the first transition state in the aqueous cleavage of the Si-Ge bond of Si(GeH3)(OH)F-GeH3 (a cluster model of SiGe) by HF, 3 further explicit waters, etchant at 1 mol/L, associative path; at this point: Si-F forms and 2 H transfers / ωB97M-V/SMD//B3LYP-D4 / WBI of the Si–Ge bond to the leaving group: 0.92 / IAO atomic charge at the Si centre: 1.19 e / IAO charge q(Ge) of the leaving atom: 0.16 e / bond order (Wiberg) of the nascent Si–F bond: 0.18
intermediate in aqueous H2O2 oxidation of the Si-Ge bond in the SiF3-Ge(GeH3)3 SiGe cluster model, 3 further explicit waters, etchant at 1 mol/L, multistep oxidation; at this point: adduct / ωB97M-V/SMD//B3LYP-D4 / WBI of the Si–Ge bond to the leaving group: 0.83 / IAO atomic charge at the Si centre: 1.70 e / IAO charge q(Ge) of the leaving atom: -0.23 e / Wiberg bond order of the new Si–O bond: 0.52
transition state in the aqueous cleavage of the Si-Ge bond of SiH(GeH3)2-GeH3 (a cluster model of SiGe) by HF with H3O⁺, 3 further explicit waters, etchant at 1 mol/L, its parts already together, direct path with no adduct; at this point: Si-F forms, Si-Ge breaks and 3 H transfers / ωB97M-V/SMD//B3LYP-D4 / WBI of the Si–Ge bond to the leaving group: 0.16 / IAO atomic charge at the Si centre: 0.71 e / IAO charge q(Ge) of the leaving atom: -0.27 e / bond order (Wiberg) of the nascent Si–F bond: 0.52
INT1 for aqueous OH⁻/N(CH3)4⁺-mediated Si–Ge cleavage in SiH(GeH3)2–GeH3 (SiGe cluster model), 3 further explicit waters, etchant at 1 mol/L, its parts already together, associative path; at this point: adduct / ωB97M-V/SMD//B3LYP-D4 / WBI of the Si–Ge bond to the leaving group: 0.96 / IAO atomic charge at the Si centre: 0.60 e / IAO charge q(Ge) of the leaving atom: 0.18 e / Wiberg bond order of the new Si–O bond: 0.53
the intermediate in the aqueous oxidation of the Si-Ge bond of Si(GeH3)(OH)2-GeH3 (a cluster model of SiGe) by H2O2, 2 further explicit waters, etchant at 1 mol/L, multistep oxidation; at this point: adduct / ωB97M-V/SMD//B3LYP-D4 / WBI of the Si–Ge bond to the leaving group: 0.78 / IAO atomic charge at the Si centre: 1.21 e / IAO charge q(Ge) of the leaving atom: 0.09 e
second saddle point along the reaction coordinate for Si–Ge cleavage by OH⁻ in water (SiGe modeled as a Si(OH)3-Ge(SiH3)3 cluster), 3 further explicit waters, etchant at 1 mol/L, associative path; at this point: Si-Ge breaks / ωB97M-V/SMD//B3LYP-D4 / WBI of the Si–Ge bond to the leaving group: 0.43 / IAO atomic charge at the Si centre: 1.77 e / IAO charge q(Ge) of the leaving atom: -0.48 e
second saddle point along the reaction coordinate for Si–Ge cleavage by OH⁻ in water (SiGe modeled as a SiH2(GeH3)-GeH3 cluster), 6 further explicit waters, etchant at 1 mol/L, associative path; at this point: Si-Ge breaks / ωB97M-V/SMD//B3LYP-D4 / WBI of the Si–Ge bond to the leaving group: 0.72 / IAO atomic charge at the Si centre: 0.66 e / IAO charge q(Ge) of the leaving atom: 0.00 e
transition state for acid hydrolysis of the Si-Ge bond of SiH(GeH3)2-GeH3 (a SiGe cluster model) by H3O⁺ in water, 3 further explicit waters, etchant at 1 mol/L, direct path with no adduct; at this point: Si-O forms, Si-Ge breaks and 2 H transfers / ωB97M-V/SMD//B3LYP-D4 / WBI of the Si–Ge bond to the leaving group: 0.20 / IAO atomic charge at the Si centre: 0.61 e / IAO charge q(Ge) of the leaving atom: -0.29 e / bond order (Wiberg) of the nascent Si–O bond: 0.55
first intermediate in the aqueous cleavage of the Si-Ge bond of SiF3-Ge(SiH3)3 (a cluster model of SiGe) by F⁻, 3 further explicit waters, etchant at 1 mol/L, associative path; at this point: adduct / ωB97M-V/SMD//B3LYP-D4 / WBI of the Si–Ge bond to the leaving group: 0.85 / IAO atomic charge at the Si centre: 1.75 e / IAO charge q(Ge) of the leaving atom: -0.39 e